First-principles data

thermal ALD of Mo on Mo(110) from Mo(PhEt)2, then O3, then H2 (doses: 10 Pa for 2 s then 100 Pa for 10 s then 100 Pa for 10 s, with 5 s purges, PhEt: ethylbenzene) was studied in a mean-field microkinetic model on r2SCAN+rVV10//rev-vdW-DF2 (worse than guessing on published processes) (remark: this model missed its lab check; the model has no sink for the precursor's carbon, so any that stays limits growth; saturation is unsure, as dense layers rebuild the surface; self-limited growth, with solid MoO2 favoured), where its net Mo loading per cycle at T = 300 °C equals 1.2 atoms/nm².